Computed values

interstitial H atom in the vicinity of the a-Al2O3/a-InGa3Zn2O8 interface, on the a-InGa3Zn2O8 side, 5.5 Å from interface 2, bonds: 1 O at charge +1, 2 Ga at charge -1 | HSE06 (remark: one site in one model; this method missed its lab check) | isotropic 1H hyperfine parameter at the most spin-polarized atom in charge state 0: 1312.6 MHz
an O vacancy with added 2 H near the interface of amorphous Al2O3 on amorphous InGaZn4O7, 0.2 Å into the amorphous Al2O3 from interface 1 | HSE06 (remark: one site in one model; this method missed its lab check) | isotropic 1H hyperfine parameter at the most spin-polarized atom in charge state +1: 822.9 MHz